Simulation summary

r²SCAN+rVV10 with HSE06 band edges gives Fd-3m Si(110) on I-42d CuGaS2(110) a valence offset (film less substrate) of 0.891 eV and a conduction offset (film less substrate) of -0.177 eV.

r²SCAN+rVV10 with HSE06 band edges predicts that the orthorhombic ZrGe2(010)/trigonal HfS2(0001) interface (remark: this method failed a lab check: a barrier's change between two metals on one substrate) has an electron barrier of 0.218 eV and a hole barrier of 1.63 eV.

DFT-r2SCAN gives the interface between In and AlSb(110) an interface energy of 0.253 J/m².

r²SCAN+rVV10 gives a film of cubic LaPt2(111) on trigonal Sb2Te(0001) a work of separation of 1.94 J/m², a shortest distance across of 2.63 Å and a contact potential of -2.01 eV.